triclinic CoNi2Pt6 intermetallic (space group P-1) was studied in r²SCAN, where its net magnetic moment μ equals 0.7 μ_B/atom.
Within r²SCAN, cubic TaMnCo4 intermetallic (space group F-43m) is found to have a net magnetic moment μ of 1.5 μ_B/atom.
tetragonal sodium osmium chloride (NaOsCl6) (space group P42/m) was studied in r2SCAN+rVV10, where its net magnetic moment μ equals 0.0 μ_B/atom.
Within r²SCAN, orthorhombic Sc6MnNi5 intermetallic (space group Pmma) is found to have a net magnetic moment μ of 0.0 μ_B/atom.
cubic rubidium strontium manganese bromide (Rb2SrMnBr6) (space group Fm-3m) was studied in r2SCAN+U+rVV10, where its net magnetic moment μ equals 0.0 μ_B/atom.
CoNi14Pt (space group Amm2) was studied in r²SCAN, where its net magnetic moment μ equals 0.8 μ_B/atom.
La3Ni2O7 (space group I4/mmm) was studied in r2SCAN+U, where its net magnetic moment μ equals 0.2 μ_B/atom.
triclinic CoSnF6·6H2O (space group P-1) was studied in r2SCAN+U+rVV10, where its net magnetic moment μ equals 0.1 μ_B/atom.
tetragonal cesium copper iron bromide (Cs2CuFeBr6) (space group I4/mmm) was studied in r2SCAN+U+rVV10, where its net magnetic moment μ equals 0.0 μ_B/atom.
Within r²SCAN, tetragonal ZrTi4In3 intermetallic (space group P4/mmm) is found to have a net magnetic moment μ of 0.0 μ_B/atom.
Within r2SCAN+U, RbKNpO4 (space group I4mm) is found to have a net magnetic moment μ of 0.0 μ_B/atom.
Within r²SCAN, tetragonal CoRhPt intermetallic (space group I4mm) is found to have a net magnetic moment μ of 1.2 μ_B/atom.
Within r²SCAN, EuBi2S4 (space group Pnma) is found to have a net magnetic moment μ of 1.0 μ_B/atom.
Within r²SCAN, rhombohedral yttrium bismuth ruthenium oxide (YBi3Ru4O14) (space group R-3m) is found to have a net magnetic moment μ of 0.0 μ_B/atom.
Within r2SCAN+U, trigonal MnInB2F8 (space group P-3m1) is found to have a net magnetic moment μ of 0.0 μ_B/atom.
Within r2SCAN+rVV10, trigonal sodium plutonium tin chloride (NaPuSnCl6) (space group P-31c) is found to have a net magnetic moment μ of 0.6 μ_B/atom.
orthorhombic Co2Al intermetallic (space group Cmmm) was studied in r²SCAN, where its net magnetic moment μ equals 0.9 μ_B/atom.
C13H14Cl2CoN2 (space group Imm2) was studied in r2SCAN+rVV10, where its net magnetic moment μ equals 0.0 μ_B/atom.
monoclinic cesium osmium hydride (Cs2OsH7) (space group C2/c) was studied in r²SCAN, where its net magnetic moment μ equals 0.0 μ_B/atom.
tetragonal lanthanum manganese iridium silicide (La2MnIr3Si4) (space group P-4m2) was studied in r²SCAN, where its net magnetic moment μ equals 0.0 μ_B/atom.
V2MoSiO6 (space group P1) was studied in r2SCAN+U, where its net magnetic moment μ equals 0.2 μ_B/atom.
Within r²SCAN, tetragonal nickel copper antimonide (Ni15CuSb4) (space group P4/mmm) is found to have a net magnetic moment μ of 0.1 μ_B/atom.
orthorhombic barium silver oxide (Ba2AgO3) (space group Immm) was studied in r²SCAN, where its net magnetic moment μ equals 0.0 μ_B/atom.
Pb3PuO6 (space group R-3) was studied in r2SCAN+U, where its net magnetic moment μ equals 0.2 μ_B/atom.